Simulation summary

Within r²SCAN, red copper oxide (No. 224) (temperature: 300, carriers: electrons, doping: 19) is found to have a polar phonon's effective energy of 49 meV and a longitudinal modulus, as AMSET was given it of 135 GPa.
lead aluminum telluride (PbAl2Te4) (No. 56) (temperature: 600, bands: hse06, carriers: holes, doping: 19) was studied in phonons at Γ and the response to a field (r2SCAN), where its polar phonon's effective energy equals 9 meV.
calcium tin telluride (CaSn4Te5) (No. 87) (temperature: 600, bands: hse06, carriers: electrons, doping: 19) was studied in phonons at Γ and the response to a field (r2SCAN+rVV10), where its polar phonon's effective energy equals 15 meV.
UBiBaKO7 (No. 11) was studied in phonons at Γ and the response to a field (r2SCAN), where its polar phonon's effective energy equals 42 meV.
ordered Hg0.75Zn0.25S (No. 152) was studied in phonons at Γ and the response to a field (r2SCAN+rVV10), where its polar phonon's effective energy equals 14 meV.
Within phonons at Γ and the response to a field (r2SCAN+rVV10), lead sulfide (Pb2S5) (No. 5) (temperature: 300, bands: hse06, carriers: holes, doping: 19) is found to have a polar phonon's effective energy of 17 meV.
Sn2Ca6NF (No. 225) (temperature: 600, carriers: holes, doping: 19) was studied in r²SCAN, where its polar phonon's effective energy equals 25 meV and its longitudinal modulus, as AMSET was given it equals 108 GPa.
rutile titanium(IV) oxide (No. 136) (temperature: 900, bands: hse06, carriers: holes, doping: 19) was studied in phonons at Γ and the response to a field (r2SCAN), where its polar phonon's effective energy equals 92 meV.